First-principles data

(101) surface of α-cristobalite SiO₂ with 4.9 Si–H bonds per nm², reaction Si-H* + HfCp(NMe2)3 → Si-NMe2* + HfH(C5H5)(NMe2)2 (HfCp(NMe2)3 = (cyclopentadienyl)tris(dimethylamido)hafnium), 1.63 nm² cell by rev-vdW-DF2//r2SCAN+rVV10 (remark: r2SCAN+rVV10 missed its lab check on barriers) => activation barrier (from the adsorbed state) 0.85 eV, transition-state energy (relative to the separated reactants) 0.29 eV
amorphous HfO2 with 6.7 OH per nm², reaction [C5H7O2]* + MoCl5 → Cl* + [C5H7O2]MoCl4* at a full inhibitor layer of acetylacetone (enol) (bound by Hacac + OH* → C5H7O2* + H2O; 3.3 per nm²), 1.19 nm² cell by HSE06-D3(BJ)//r2SCAN+rVV10 (remark: not checked against measurements; an electron may have moved between the precursor and the surface; its electronic state is in doubt; one patch of a glass that a learned potential made; the adsorbed precursor is ionized, so this holds only at about one per cell) => activation barrier (from the adsorbed state) 1.51 eV